Crystal & Case & Theory & Remark & Interfacial Mg–W contact density (Mg in the film, W in the electrode) [per nm²] & Minimum distance between Mg in the film and W in the electrode [Å] & Average Mg(film)–W(electrode) contact distance [Å] \\
\hline
capacitor stack at 0 V (film: wurtzite Zn₀.₆₇Mg₀.₃₃O (0001), both electrodes: W-terminated WN (0001)) & 8 cation planes thick, ordered alloy with zigzag chains of the rarer cation, NiAs-type WN strained to fit the film, single domain, at the interface that the polarization points toward & r²SCAN+rVV10 & not checked against measurements; an interface reacted; the film reconstructed here & 11.0 & 3.01 & 3.07 \\